{"formula": "RuSnSe", "case": "(010)-oriented film, ca. 9 Å thick, in the ordered crystal's own setting, outermost Se sites occupied by S", "xc": "DFT (LDA)", "density of states within about 0.2 eV of the Fermi level [states/eV per atom]": 0.604}
{"formula": "Fe", "sg": "Fm-3m", "xc": "rMS-RPBEl", "density of states within about 0.2 eV of the Fermi level [states/eV per atom]": 1.028, "mean Fermi velocity [10⁵ m/s]": 3.501, "spin polarisation near the Fermi level [%]": -71.14}
{"formula": "CaPtGe", "sg": "P2₁/c", "case": "(001) face, 3.5 Å slab", "xc": "mBEEF", "density of states within about 0.2 eV of the Fermi level [states/eV per atom]": 0.365}
{"formula": "VWMo₂Si₈", "sg": "Cmm2", "case": "(010) face, 7.8 Å slab", "xc": "DFT-r2SCAN", "density of states within about 0.2 eV of the Fermi level [states/eV per atom]": 0.519}